Computed values

With harmonic transition-state theory on optB88-vdW//rev-vdW-DF2, we obtain for the dissociation of adsorbed RuCl(CO)2 into adsorbed Ru(CO)2 and Cl on Ru(0001) (remark: the same calculation in rev-vdW-DF2 missed its lab check on barriers; a ligand is bound by another atom than usual) a log10 of the site-normalized backward rate constant in s⁻¹ at unit coverages, 300 °C of 9.5. Calculations on HI* → H* + I* on Br-precovered Mo(110) (6.2 Br/nm²) (1.12 nm² cell) with harmonic transition-state theory on RPBE//rev-vdW-DF2 (remark: the saddle is mainly another motion than the bond's breaking) yield a log10 of the site-normalized backward rate constant in s⁻¹ at unit coverages, 300 °C of -5.2. With harmonic transition-state theory on r2SCAN+rVV10//rev-vdW-DF2, we obtain for the elementary step Al(CH3)2F* + * → Al(CH3)F* + CH3* on Rh(100) (remark: the same calculation in rev-vdW-DF2 missed its lab check on barriers; no saddle, as the path falls straight to the products; a reactant or product has no intact minimum) a log10 of the site-normalized backward rate constant in s⁻¹ at unit coverages, 300 °C of 0.5. With harmonic transition-state theory on optB88-vdW//rev-vdW-DF2, we obtain for the reaction Si3H8* → SiH3SiH2SiH2* + H* on Si-terminated CoSi2(111) precovered with 2.7 Me-amd per nm² (1.49 nm² cell, Me-amd: N,N'-dimethylacetamidinate) (remark: the same calculation in rev-vdW-DF2 missed its lab check on clean surfaces' barriers; the layer rearranges into a lower form than its reference; the layer has a lower arrangement that the search missed) a log10 of the site-normalized backward rate constant in s⁻¹ at unit coverages, 300 °C of -1.3. Calculations on the Si3H8* → SiH3SiHSiH3* + H* step on Co/Si-terminated CoSi(100) carrying 3.2 preadsorbed N,N'-dimethylacetamidinate (Me-amd) ligands per nm² (1.56 nm² cell, Me-amd: N,N'-dimethylacetamidinate) with harmonic transition-state theory on rev-vdW-DF2 (remark: this method missed its lab check on clean surfaces' barriers; the layer rearranges into a lower form than its reference; the layer has a lower arrangement that the search missed; the barrier may be far too high, as the path may not begin at the reactant's lowest pose) yield a log10 of the site-normalized backward rate constant in s⁻¹ at unit coverages, 300 °C of 6.3. With harmonic transition-state theory on optB88-vdW//rev-vdW-DF2, we obtain for the elementary step N2H4* + Cl* ⟶ NH2NH* + HCl* on Cl-precovered Ir(111) at 7.8 Cl per nm² (1.03 nm² cell) (remark: the same calculation in rev-vdW-DF2 missed its lab check on clean surfaces' barriers; the barrier may be too high, as the path starts above the reactants' lowest state; the layer rearranges into a higher form than its reference, and a lower one may exist; the search may have missed a lower arrangement of the layer) a log10 of the site-normalized backward rate constant in s⁻¹ at unit coverages, 300 °C of 9.8. Calculations on the reaction cyclo[C(CH3)(NCH3)N(CH3)Si]* → SiC(CH3)(NCH3)2* on Ni/Si-terminated NiSi(010) (axes b < a < c) with harmonic transition-state theory on RPBE//rev-vdW-DF2 (remark: the surface itself rearranges; a pose that displaces a surface atom is lower; the barrier may be far too high, as the path may not begin at the reactant's lowest pose) yield a log10 k_r (s⁻¹) for the reverse reaction at 300 °C of 7.0. Calculations on the elementary step SiH4* → SiH3* + H* on the Si termination of tetragonal WSi2(112) at 14.5 nm⁻² O precoverage (1.24 nm² cell) with harmonic transition-state theory on RPBE//rev-vdW-DF2 (remark: the surface itself rearranges; the layer rearranges into a lower form than its reference; the layer has a lower arrangement that the search missed; the barrier may be too high, as the path starts above the reactants' lowest state; the layer rearranges into a higher form than its reference, and a lower one may exist; may include a further rebuilding of the surface) yield a log10 of the site-normalized backward rate constant in s⁻¹ at unit coverages, 300 °C of -8.1. With harmonic transition-state theory on r2SCAN+rVV10//rev-vdW-DF2, we obtain for the surface reaction W(C2H5)Br4* + H* ⟶ WBr4* + C2H6* on the W(110) slab (remark: the same calculation in rev-vdW-DF2 missed its lab check on barriers; only an estimate, as no saddle converged; a reactant or product has no intact minimum) a log10 of the site-normalized backward rate constant in s⁻¹ at unit coverages, 300 °C of -0.7. Calculations on the reaction NH* → H* + N* on Al/Cu-terminated θ-CuAl2(101) with harmonic transition-state theory on optB88-vdW//rev-vdW-DF2 (remark: the same calculation in rev-vdW-DF2 missed its lab check on barriers; the surface itself rearranges) yield a log10 of the site-normalized backward rate constant in s⁻¹ at unit coverages, 300 °C of 1.5.